DFT results

Within r²SCAN-D4//ωB97X-D3(BJ), the gas-phase dissociative electron attachment e⁻ + Ru(allyl)Br(CO)2 → Ru(allyl)(CO)2 + Br⁻ (remark: not checked against measurements) is found to have a thermochemical threshold energy at 0 K of -0.56 eV.

the gas-phase ion-pair formation e⁻ + Ti(NH2)(NMe2) → Ti(NMe2)⁺ + NH2⁻ + e⁻ was studied in PBE0-D3(BJ)//ωB97X-D3(BJ) (remark: not checked against measurements; a structure keeps a stray imaginary mode), where its thermochemical threshold energy at 0 K equals 9.32 eV.

Within ωB97M-V//ωB97X-D3(BJ), the gas-phase dissociative ionization e⁻ + iPrCp → C5H4 (SMILES [C]1C=CC=C1) + iPr⁺ + 2 e⁻ (parent molecule: isopropylcyclopentadienyl radical) (remark: not checked against measurements) is found to have a thermochemical threshold energy at 0 K of 11.60 eV.

the gas-phase dissociative electron attachment e⁻ + GaMe2(NEtMe) → GaMe2⁻ + NEtMe was studied in ωB97M-V//ωB97X-D3(BJ) (remark: not checked against measurements), where its thermochemical threshold energy at 0 K equals 2.39 eV.